Simulation summary

- Zr3HfSb2P2 [P3m1]: PET-OMAD-S (machine-learned potential) softest optical mode frequency at q = 0 (negative if unstable) 87.32 cm⁻¹
- gold copper iron oxide AuCuFe2O4 [P-6m2], under biaxial strain of -1.2% in the (0001) plane: LDA N(E) within ~0.2 eV of E_F 1.148 states/eV per atom, degree of spin polarisation around E_F -13.12 %, largest atomic spin magnetic moment 2.783 μ_B